DFT results

At the r2SCAN level, indium(III) oxide in Ia-3 (bixbyite structure, uniaxial tension along [110], other stresses relaxed) shows a volume change at 15% tensile strain of 5.1 %, a volume change at 16.2% tensile strain of 5.5 % and a volume change at 17.5% tensile strain of 6.1 %.
At the r²SCAN+rVV10 level, the etch step Cl(g) → Cl (on its neighbour Si), with none of the surface's bonds parted (the first reaction of Cl• near the Si-Si back bond of (*Si)2SiF2; once the site has reacted with 1 F2) on Si(100)-(2×1):F with one F on each dimer atom (1.18 nm² supercell) (remark: not checked against measurements; the path was followed in a higher electronic state; without the halogen atom's spin-orbit coupling) shows a ΔE_rxn (separated reactants → product) of -1.51 eV.
At the PBEsol ΔSCF on r²SCAN+rVV10 geometries level, an N atom (in FN; bonded to F, and to 4 Cu of the surface) of reacted NF3 (split into FN (on Cu) and 2 × F (on Cu)) on bare Cu(100) surface (areal coverage of 0.99 per square nanometer) (remark: its lab check passed, but had no case like this; other products may be lower) shows a N 1s core-level binding energy (CLBE, Fermi-level reference, aligned to one measured peak) of 398.62 eV.
At the r2SCAN level, Cu substituting Si at the Σ3 (111)[1-10] symmetric tilt GB in Fm3̄m fluorite NiSi2 (solute on the most highly compressed Si site, 0.88 nm² of boundary per solute atom) (remark: not checked against measurements) shows a segregation energy E_seg (zero: solute substituting in bulk NiSi2, negative: bound) of 1.57 eV.